{"formula": "Sc3GaN4", "sg": "R-3m", "xc": "DFT (PBE)", "directionally averaged hole effective mass (harmonic mean) [m_e]": 0.682, "VRH shear modulus G [GPa]": 113.5, "Hill Young's modulus E_H [GPa]": 286.2, "C11 [GPa]": 395.1, "C12 [GPa]": 119.6}
{"formula": "m-ZrO2", "case": "(010) in-plane biaxial strain of -2.25%", "xc": "DFT-LDA", "directionally averaged hole effective mass (harmonic mean) [m_e]": 1.242, "strain-induced change in total energy [meV/atom]": 9.101, "average in-plane stress (σ_xx + σ_yy)/2 (tensile > 0) [GPa]": -5.700}
{"formula": "AgLi3Se2", "sg": "R-3m", "xc": "r2SCAN meta-GGA", "directionally averaged hole effective mass (harmonic mean) [m_e]": 0.600}
{"formula": "In2Al3BN6", "sg": "Cm", "xc": "DFT (PBE)", "remark": "doubtful", "directionally averaged hole effective mass (harmonic mean) [m_e]": 1.032}
{"formula": "W3S5Se", "case": "atomically thin sheet", "xc": "GLLB-SC", "remark": "doubtful", "directionally averaged hole effective mass (harmonic mean) [m_e]": 0.406}
{"formula": "Zn2HfSnO6", "sg": "P21/c", "xc": "DFT (PBEsol)", "directionally averaged hole effective mass (harmonic mean) [m_e]": 1.417}
{"formula": "CdSnO2", "sg": "P4mm", "case": "pressure: 1.5 GPa", "xc": "rev-vdW-DF2", "directionally averaged hole effective mass (harmonic mean) [m_e]": 0.644}
{"formula": "InAlN2", "sg": "Cm", "case": "+3.6% uniaxial strain along [010], other dimensions held", "xc": "PBE+D3", "directionally averaged hole effective mass (harmonic mean) [m_e]": 0.420}
{"formula": "CdPb2Te3", "sg": "C2", "xc": "AM05", "directionally averaged hole effective mass (harmonic mean) [m_e]": 0.276}
{"formula": "15R-SiC", "sg": "R3m", "experiment": "SiC (alpha, wurtzite, P63mc): hole mass = 1 m_e (300 K)", "xc": "r2SCAN meta-GGA", "directionally averaged hole effective mass (harmonic mean) [m_e]": 0.594}
{"formula": "SnSiO4", "sg": "Cmmm", "case": "(001) in-plane biaxial strain of -2%", "xc": "DFT (PBEsol)", "directionally averaged hole effective mass (harmonic mean) [m_e]": 1.302, "strain-induced change in total energy [meV/atom]": 11.77, "average in-plane stress (σ_xx + σ_yy)/2 (tensile > 0) [GPa]": -9.203}
{"formula": "ZrWO5", "sg": "C2", "case": "C2-ordered", "xc": "r2SCAN+rVV10", "directionally averaged hole effective mass (harmonic mean) [m_e]": 2.834, "configurational energy (Amm2 ordering taken as zero) [meV/atom]": -67.83}
{"formula": "SrPbSn2O6", "sg": "I-42m", "case": "uniaxially strained by -1.5% along [110], zero transverse strain", "xc": "DFT (PBE)", "directionally averaged hole effective mass (harmonic mean) [m_e]": 1.379, "strain-induced change in total energy [meV/atom]": 2.567, "axial stress under uniaxial loading (tensile positive) [GPa]": -3.680}
{"formula": "K3AgCr2O8", "sg": "P-3m1", "xc": "r2SCAN meta-GGA", "remark": "doubtful", "directionally averaged hole effective mass (harmonic mean) [m_e]": 5.930}
{"formula": "WMoTeSe3", "sg": "P1", "case": "-1% uniaxial strain parallel to [001]", "xc": "r2SCAN+rVV10", "directionally averaged hole effective mass (harmonic mean) [m_e]": 1.050, "strain-induced change in total energy [meV/atom]": 1.093, "axial stress under uniaxial loading (tensile positive) [GPa]": -1.635}
{"formula": "ScBN2", "sg": "P3m1", "xc": "DFT (PBE)", "directionally averaged hole effective mass (harmonic mean) [m_e]": 0.683}
{"formula": "NaAgLi2H8N4", "sg": "C2", "case": "+2.4% uniaxial strain parallel to [001]", "xc": "vdW-DF2", "directionally averaged hole effective mass (harmonic mean) [m_e]": 1.732}
{"formula": "Mo4Se5S3", "sg": "Cm", "xc": "r2SCAN+D3(BJ)", "directionally averaged hole effective mass (harmonic mean) [m_e]": 0.850}
{"formula": "ScGa2AlO6", "sg": "R3", "xc": "DFT (PBE)", "remark": "doubtful", "directionally averaged hole effective mass (harmonic mean) [m_e]": 2.157}
{"formula": "Zn2InAl3O8", "sg": "Cm", "case": "(100) in-plane biaxial strain of -3%", "xc": "PBE+D3(BJ)", "directionally averaged hole effective mass (harmonic mean) [m_e]": 1.933}
{"formula": "willemite-II Si3N4", "case": "applied [001]–[110] shear of +1.12%", "xc": "DFT-LDA", "remark": "doubtful", "directionally averaged hole effective mass (harmonic mean) [m_e]": 1.253}
{"formula": "RbLi2Sb", "sg": "Fm-3m", "xc": "DFT (PBEsol)", "directionally averaged hole effective mass (harmonic mean) [m_e]": 0.215, "VRH shear modulus G [GPa]": 12.85, "Hill Young's modulus E_H [GPa]": 33.09, "C11 [GPa]": 59.80, "C12 [GPa]": 9.09}
{"formula": "MgZnSn2O6", "sg": "R3", "xc": "DFT (PBE)", "directionally averaged hole effective mass (harmonic mean) [m_e]": 2.174}
{"formula": "ScAlAs2", "sg": "P3m1", "xc": "DFT (PBE)", "remark": "doubtful", "directionally averaged hole effective mass (harmonic mean) [m_e]": 0.491}